| compound | space group | system | theory | frequency below which heat is carried (50%) [cm-1] | frequency below which heat is carried (90%) [cm-1] |
|---|---|---|---|---|---|
| rubidium lanthanum tungstate (RbLaW₂O₈) | C2/m | evaluated at temperature T = 300 K | r2SCAN meta-GGA | 45 | 150 |
| AgRu(SO4)2 | C2/m | at 300 K | r2SCAN meta-GGA | 111 | 377 |
| SrMg2MoN4 | Pmn21 | at 600 K | r2SCAN meta-GGA | 56 | 213 |
| RuCs₄O₄ | C2/m | evaluated at temperature T = 300 K | r²SCAN+rVV10 | 34 | 280 |
| YSi₃N₅ | P2₁2₁2₁ | evaluated at temperature T = 600 K | r2SCAN meta-GGA | 75 | 492 |
| BaPr2ZnS5 | I4/mcm | at 300 K | r2SCAN meta-GGA | 40 | 133 |
| Cd₂Si₂As₃P | C2 | evaluated at temperature T = 600 K | r2SCAN meta-GGA | 31 | 74 |
| RhTeCl | C2/m | evaluated at temperature T = 600 K | r²SCAN+rVV10 | 56 | 100 |
| GaCdSbSe | R3m | evaluated at temperature T = 300 K | r²SCAN+rVV10 | 34 | 74 |
| GaInMgSe₄ | I4̄ | evaluated at temperature T = 600 K | r²SCAN+rVV10 | 32 | 64 |
| ZnCdO₂ | Pna2₁ | evaluated at temperature T = 300 K | r2SCAN meta-GGA | 52 | 146 |
| Al3O3(PO4) | R3m | at 300 K | r2SCAN meta-GGA | 103 | 296 |
| BiTlP₂S₆ | P2₁ | evaluated at temperature T = 300 K | r2SCAN meta-GGA | 18 | 55 |
| Al₂Te₅ | I4/m | evaluated at temperature T = 600 K | r²SCAN+rVV10 | 31 | 84 |
| LaAsP₄ | P2₁/m | evaluated at temperature T = 600 K | r2SCAN meta-GGA | 46 | 122 |
| SnMgAsP | Cc | evaluated at temperature T = 300 K | r²SCAN+rVV10 | 39 | 93 |
| Ga2TeSe2 | I41md | at 300 K | r²SCAN+rVV10 | 23 | 101 |
| GaNiF₆ | R3̄ | evaluated at temperature T = 300 K | r²SCAN+U | 82 | 222 |
| Pt₂BaP₃ | P2₁/c | evaluated at temperature T = 300 K | r2SCAN meta-GGA | 42 | 143 |
| CuAu-ordered copper aluminum selenide | - | evaluated at temperature T = 300 K | r²SCAN+rVV10 | 36 | 95 |
| BeCu₂GeTe₄ | I4̄ | evaluated at temperature T = 600 K | r²SCAN+rVV10 | 35 | 76 |
| Ga₄MnO₈ | C2/m | evaluated at temperature T = 600 K | r²SCAN+U | 84 | 236 |
| CaRbAs | P4/nmm | evaluated at temperature T = 600 K | r²SCAN+rVV10 | 64 | 204 |
| Sr3Fe2O5 | Immm | at 600 K | r²SCAN+U | 76 | 261 |